Computed values

Compound  Symmetry  Case  Theory  Remark  Result
BaF<sub>7</sub>GaZn  P2<sub>1</sub>/c  substitutional O impurity at the F site, 4e (0.02, 0.52, 0.73)  r2SCAN with HSE06 band edges  -  transition level above valence band (+1/0) 1.36 eV; transition level below conduction band (+1/0) 6.04 eV; transition level above valence band (0/-1) 3.14 eV; transition level below conduction band (0/-1) 4.26 eV
In<sub>2</sub>O<sub>5</sub>P  P-1  (10-2) surface plane, top layer O, then O and O, from the bulk band edges  hybrid DFT (HSE06)  -  ionization energy 7.0 eV
beta-Ga2O3  C2/m  Mg on Ga's site next to interstitial Ga  PBE0  -  binding energy (positive if they attract) (Mg_Ga(-1) + Ga_i(+3) → Mg_Ga–Ga_i(+2)) 1.65 eV; binding energy (positive if they attract) (Mg_Ga(-1) + Ga_i(+1) → Mg_Ga–Ga_i(0)) 0.47 eV
Al<sub>2</sub>Cs<sub>3</sub>Sb<sub>3</sub>  P2<sub>1</sub>/m  substitutional Ba impurity at the Cs site, Wyck. 2e, frac. coords 0.96 0.25 0.6, defect's lowest-energy growth limit  r2SCAN+rVV10 with HSE06 band edges  further charges may be stable  formation energy with Fermi level at valence band top (charge +1) -0.19 eV; formation energy with Fermi level at valence band top (charge 0) 1.02 eV; formation energy with Fermi level at valence band top (charge -1) 2.56 eV
Mo<sub>2.25</sub>V<sub>0.75</sub>Ge  Pm-3n  random solid solution  DFT (r2SCAN)  -  volume 15 Å³/atom
AsCl<sub>2</sub>Pr<sub>3</sub>S<sub>5</sub>  Cc  -  DFT (r2SCAN)  -  energy of formation -2.0 eV/atom
SrCu2O4  I41/a  La on Sr's site, in equilibrium with the phases into which the crystal would decompose  r2SCAN with HSE06 band edges  further charges may be stable  formation energy with Fermi level in mid gap -0.77 eV
CuHfScSe<sub>4</sub>  Imma  substitutional Mg impurity at the Cu site, growth conditions giving the lowest defect formation energy  r2SCAN with HSE06 band edges  further charges may be stable  formation energy with Fermi level in mid gap 0.25 eV
Ba<sub>3</sub>In<sub>2</sub>O<sub>16</sub>P<sub>4</sub>  P2<sub>1</sub>/c  (100) surface plane, top layer O (out of PO), then O, P (out of PO) and O, from the bulk band edges  hybrid DFT (HSE06)  -  electron affinity 4.0 eV
PbSnTe<sub>2</sub>  P4/mmm  (100) surface plane, top layer half a plane of PbTe, then SnTe, from the bulk band edges  r2SCAN+rVV10  -  electron affinity 3.7 eV
Ni<sub>5</sub>Pt<sub>2</sub>  C2/m  (001) surface plane, top layer Ni, then Ni and Pt  DFT (r2SCAN)  -  tensile surface stress averaged over directions 1.2 N/m
CoO<sub>6</sub>Ta<sub>2</sub>  P4<sub>2</sub>/mnm  (100) surface plane, top layer 3 O, then CoTa<sub>2</sub>  r2SCAN+U  -  outer atoms move out from slab middle (O) 0.08 Å
Li2Tl  Cmcm  neutral Tl vacancy, Tl-rich  DFT (r2SCAN)  -  unrelaxed formation energy 1.46 eV
AlAsSZn  R3m  substitutional Pm impurity at the Zn site, growth conditions giving the lowest defect formation energy  r2SCAN with HSE06 band edges  further charges may be stable  formation energy with Fermi level in mid gap 1.71 eV
M'-O<sub>4</sub>TaY  -  Y self-interstitial  r2SCAN with HSE06 band edges  -  zero phonon line (hole capture at charge +2) 3.61 eV; relaxation energy (hole capture at charge +2) 0.64 eV; mean phonon energy (hole capture at charge +2) 64 meV; classical barrier to nonradiative capture (hole capture at charge +2) 3.42 eV; emission peak if radiative (hole capture at charge +2) 2.97 eV; emission width at 300 K (hole capture at charge +2) 0.52 eV
tetragonal AgGaS<sub>2</sub>  -  neutral Ga vacancy, Ga-rich conditions  DFT (r2SCAN)  -  defect formation energy 4.8 eV
In<sub>3</sub>N<sub>2</sub>Y<sub>7</sub>  Cmmm  (110) surface plane, top layer half a plane of Y, then YN, Y and In  DFT (r2SCAN)  -  outer atoms move out from slab middle (Y) 0.00 Å
B<sub>2</sub>CNi<sub>2</sub>Yb  I4/mmm  -  DFT (r2SCAN)  -  energy of formation -0.5 eV/atom
SrAl2O4  P21  Cr on Al's site, site 2a at 0.22 0.32 0.71, in the growth that favours it most  r2SCAN with HSE06 band edges  -  formation energy with Fermi level in mid gap 1.14 eV
krieselite (Al<sub>2</sub>F<sub>2</sub>GeO<sub>4</sub>)  -  O vacancy, on the 4c site with fractional coordinates (0.03, 0.25, 0.28)  r2SCAN with HSE06 band edges  further charges may be stable  emission width at 300 K (electron capture at charge +2) 0.96 eV
spinel CdSc<sub>2</sub>Se<sub>4</sub>  -  Cd vacancy  hybrid DFT (HSE06)  -  transition level above valence band (+2/-2) 0.37 eV; transition level below conduction band (+2/-2) 0.99 eV
kyanite (Al<sub>2</sub>O<sub>5</sub>Si)  -  Al on the Si site, lattice site 2i, frac. coords [0.31, 0.29, 0.67]  DD-RSH-CAM  further charges may be stable  emission width at 300 K (electron capture at charge 0) 0.93 eV
β-K2SO4-type Ba<sub>2</sub>O<sub>4</sub>Si  -  substitutional Al impurity at the Si site  r2SCAN with HSE06 band edges  further charges may be stable  transition level above valence band (0/-1) 1.11 eV; transition level below conduction band (0/-1) 5.31 eV
Bi<sub>2</sub>O<sub>9</sub>Se<sub>3</sub>  P2<sub>1</sub>/c  Li interstitial defect  r2SCAN with HSE06 band edges  further charges may be stable  zero phonon line (hole capture at charge 0) 3.21 eV; relaxation energy (hole capture at charge 0) 2.00 eV; mean phonon energy (hole capture at charge 0) 37 meV; lower bound on the Huang Rhys factor (hole capture at charge 0) 53.8; classical barrier to nonradiative capture (hole capture at charge 0) 0.18 eV; emission peak if radiative (hole capture at charge 0) 1.21 eV
CuAl(S<sub>0.75</sub>Se<sub>0.25</sub>)<sub>2</sub>  I-42d  random solid solution  DFT (r2SCAN)  -  energy of formation -0.9 eV/atom
polar orthorhombic HfO<sub>2</sub>  -  migration of the Ni interstitial, neutral charge state  DFT (r2SCAN)  -  migration barrier (along [0 0 1]) 0.94 eV; upper bound on the migration barrier (within the (0 1 0) plane) 1.34 eV; upper bound on the migration barrier (in all three dimensions) 2.32 eV
TiGeSi  Cmcm  (110) surface, ending in Ti over Si  DFT (r2SCAN)  -  tensile surface stress averaged over directions 1.4 N/m
Ag<sub>2</sub>CdS<sub>4</sub>Si  Pmn2<sub>1</sub>  substitutional F impurity at the S site, Wyckoff position 2a at (0, 0.39, 0.87), chemical potentials most favourable to the defect  r2SCAN with HSE06 band edges  -  formation energy with Fermi level in mid gap 1.14 eV
AlBrCl<sub>4</sub>Sb<sub>2</sub>Te<sub>2</sub>  C2/c  -  r2SCAN+rVV10  -  exfoliation energy 28.5 meV/Å²; exfoliation energy 79 meV/atom; layer ionisation energy 7.46 eV; layer electron affinity 6.59 eV
Ag<sub>2</sub>CdS<sub>2</sub>Se<sub>2</sub>Si  C2  substitutional P impurity at the Si site  hybrid DFT (HSE06)  -  transition level above valence band (+1/-1) 1.52 eV; transition level below conduction band (+1/-1) 0.20 eV
Sr2CaWO6  P21/c  O vacancy, site 4e at 0.27 0.73 0.45, in the growth that favours it most  r2SCAN with HSE06 band edges  further charges may be stable  formation energy with Fermi level in mid gap -0.75 eV
BaCa<sub>2</sub>Mg<sub>9</sub>  R-3m  (10-11) surface plane, top layer Ca, then Mg  DFT (r2SCAN)  -  work function 2.9 eV